At the ωB97M(2) with measured sublimation enthalpies level, the reaction Mo(PhMe)2(g) + 7 chd(g) → Mo(s) + 28/3 C6H6(g) + 8 H2(g) (chd: 1,3-cyclohexadiene) (remark: the same calculation in ωB97M-V missed its lab check) shows a ΔrH(298 K) of -1.88 eV.
At the CCSD(T) with measured sublimation enthalpies level, the reaction Rh(C2H4)2(acac)(g) + 7 O2(g) → Rh(s) + 7 CO2(g) + 2 CO(g) + 15/2 H2(g) (acac: acetylacetonate) shows a ΔrH(298 K) of -28.38 eV.
According to ωB97M-V with measured sublimation enthalpies and rev-vdW-DF2's formation energy of the solid, the reaction Ta(CH3)3Cl2(g) + Si2Cl6(g) + 11/2 H2(g) → TaSi2(s) + 3 CH4(g) + 8 HCl(g) (remark: this method missed its lab check) has a ΔrH(298 K) of 1.85 eV.
According to CCSD(T) with measured sublimation enthalpies and rev-vdW-DF2's formation energy of the solid, the reaction Ru(C6H6)(chd)(g) + Al(CH3)3(g) + 3/14 H2(g) → RuAl(s) + chd(g) + 8/7 C6H6(g) + 15/7 CH4(g) (chd: 1,3-cyclohexadiene) has a ΔrH(298 K) of -2.81 eV.
According to CCSD(T) with measured sublimation enthalpies, the reaction Ru(PhEt)(chd)(g) + 1/9 (CH3)3CNH2(g) → Ru(s) + 43/9 CH3CCH(g) + 1/9 HCN(g) (PhEt: ethylbenzene, chd: 1,3-cyclohexadiene) has a ΔrH(298 K) of 7.58 eV.
At the ωB97M(2) with measured sublimation enthalpies level, the reaction Ir(acac)(CO)2(g) + 27/2 H2O2(g) → Ir(s) + 7 CO2(g) + 17 H2O(g) (acac: acetylacetonate) (remark: the same calculation in ωB97M-V missed its lab check) shows a ΔrH(298 K) of -44.73 eV.
At the ωB97M-V with measured sublimation enthalpies and rev-vdW-DF2's formation energy of the solid level, the reaction NiCp(NO)(g) + 2 SiH3Cl(g) → NiSi2(s) + 5/2 C2H2(g) + 2 H2(g) + NO(g) + 2 HCl(g) (remark: this method missed its lab check) shows a ΔrH(298 K) of 4.37 eV.
At the ωB97M-V with measured sublimation enthalpies and rev-vdW-DF2's formation energy of the solid level, the reaction 5/3 Al(C2H5)3(g) + 1/2 [CoCl2]2(g) → CoAl(s) + 2/3 AlCl3(g) + 5 C2H4(g) + 5/2 H2(g) (remark: this method missed its lab check) shows a ΔrH(298 K) of 0.66 eV.
At the ωB97M-V with measured sublimation enthalpies and rev-vdW-DF2's formation energy of the solid level, the reaction NiCp2(g) + 2 SiH3Cl(g) → NiSi(s) + 2 CpH(g) + SiCl2(g) + 2 H2(g) (remark: this method missed its lab check) shows a ΔrH(298 K) of -0.57 eV.
According to CCSD(T) with measured sublimation enthalpies and rev-vdW-DF2's formation energy of the solid, the reaction Ti(N(CH3)2)3Cp(g) + Al(C2H5)3(g) → TiAl(s) + 7 C2H4(g) + 3 HCN(g) + 7/2 H2(g) has a ΔrH(298 K) of 9.35 eV.
At the ωB97M-V with measured sublimation enthalpies and rev-vdW-DF2's formation energy of the solid level, the overall reaction Mo(C6H6)2 (g) + 2SiHCl3 (g) + 2H2 (g) → MoSi2 (s) + 2C6H6 (g) + 6HCl (g) (remark: this method missed its lab check) shows a ΔrH(298 K) of 1.01 eV.
According to ωB97M(2) with measured sublimation enthalpies and rev-vdW-DF2's formation energy of the solid, the reaction Ru(EtCp)2(g) + 1/2 Si2H6(g) → RuSi(s) + 2 cyclo[C(CHCH3)CHCHCHCH](g) + 5/2 H2(g) (remark: the same calculation in ωB97M-V missed its lab check) has a ΔrH(298 K) of 1.77 eV.
At the ωB97M-V with measured sublimation enthalpies and rev-vdW-DF2's formation energy of the solid level, Ru(CO)4(g) + 6 Al(CH3)3(g) → RuAl6(s) + 4 CO(g) + 18 CH3(g) (remark: this method missed its lab check) shows a ΔrH(298 K) of 29.79 eV.
At the ωB97M-V with measured sublimation enthalpies and rev-vdW-DF2's formation energy of the solid level, the reaction 3 MoH2Cp2(g) + SiH3CH3(g) → Mo3Si(s) + 31/5 CpH(g) + 12/5 H2(g) (remark: this method missed its lab check) shows a ΔrH(298 K) of -1.63 eV.
According to ωB97M(2) with measured sublimation enthalpies and rev-vdW-DF2's formation energy of the solid, the reaction Nb(CH3O)5(g) + Si2H6(g) → NbSi2(s) + 5 CO(g) + 21/2 H2(g) (remark: the same calculation in ωB97M-V missed its lab check) has a ΔrH(298 K) of 5.58 eV.
According to ωB97M-V with measured sublimation enthalpies and rev-vdW-DF2's formation energy of the solid, Co(CO)4(g) + SiH2Cl2(g) → CoSi(s) + 4 CO(g) + 2 HCl(g) (remark: this method missed its lab check) has a ΔrH(298 K) of 0.27 eV.